Computed values

HSE06 + spin-orbit coupling run on Cu2HgSnTe3Se (space group Cm, no. 8) finished: carrier concentration n = p in the undoped material at room temperature = 1.6e+17 per cm³, carrier concentration n = p in the undoped material at 600 K = 2.4e+18 per cm³, carrier concentration n = p in the undoped material at 900 K = 8.5e+18 per cm³
r2SCAN + spin-orbit coupling run on CuScTiS4 (space group Imma, no. 74) (remark: The undoped crystal's own electrons and holes change the coefficient by 10 μV/K or more up to 10²⁰ per cm³ at 300 K, up to 10²⁰ at 600 K and up to 10²⁰ at 900 K, and the second set's often at heavier doping and lower temperature too. Those values hang on the overlap, and on giving electrons and holes the same relaxation time. r2SCAN can close a real gap. HSE06 gives these bands a gap of 0.34 eV) finished: carrier concentration n = p in the undoped material at room temperature = 2.3e+19 per cm³, carrier concentration n = p in the undoped material at 600 K = 6.5e+19 per cm³, carrier concentration n = p in the undoped material at 900 K = 1.4e+20 per cm³
HSE06 + spin-orbit coupling run on safflorite (cobalt diarsenide) (space group Pnnm, no. 58) finished: carrier concentration n = p in the undoped material at room temperature = 8.9e+21 per cm³, carrier concentration n = p in the undoped material at 600 K = 8.9e+21 per cm³, carrier concentration n = p in the undoped material at 900 K = 9e+21 per cm³
HSE06 + spin-orbit coupling run on BaAu2GeSe2S2 (space group C2, no. 5) finished: carrier concentration n = p in the undoped material at 900 K = 8.8e+15 per cm³